Crystal, Space group, Method, Result
In3Sc7, "Immm, orthorhombic", r2SCAN, shear modulus G 43.5 GPa; Young modulus 108 GPa; Poisson's coefficient ν 0.24; ρ_calc 4.72 g/cm3; bulk modulus under hydrostatic loading 68.7 GPa; universal elastic anisotropy index 0.29
Mg4Pd3Zn, "P4/mmm, tetragonal", r2SCAN, stiffness coefficient c11 106 GPa; stiffness coefficient c12 86.8 GPa; stiffness coefficient c13 71.8 GPa; stiffness coefficient c33 115 GPa; stiffness coefficient c44 64.3 GPa; stiffness coefficient c66 61.6 GPa
IrRh2Sr, "R-3m, rhombohedral", r2SCAN, Rh magnetic moment 0.05 μB
Cs2Pb2(CO3)3, I213, r2SCAN, avg. Bader charge (Cs) 0.90 e; avg. Bader charge (Pb) 1.52 e; avg. Bader charge (C) 2.31 e; avg. Bader charge (O) -1.31 e